First-principles data

[DFT-PBE] FeCoB₂(100) surface (Pmn2₁, No. 31), 6.0 Å thick film: N(E) within ~0.2 eV of EF = 0.647 states/eV per atom, spin polarization near the Fermi level = -44.40 %, largest atomic spin magnetic moment = 1.966 Bohr magnetons
[WC] Te (Pm-3m): N(E) within ~0.2 eV of EF = 0.575 states/eV per atom, mean carrier speed at the Fermi energy = 15.65 10⁵ m/s